We ran r2SCAN on HSE06 geometries on interstitial O in cubic Y2O3 [Ia-3] (charge -1, spin 1/2, about C1 symmetry, nucleus: Y with 6 O at 2.24 to 2.30 Å, 4.21 Å from the atom with the most spin) (remark: this charge is never the stable one; the isotropic part lacks core polarization) and found that its isotropic ⁸⁹Y hyperfine coupling a is -3.52 MHz and its axial ⁸⁹Y hyperfine coupling b (A∥ = a + 2b) is -1.51 MHz.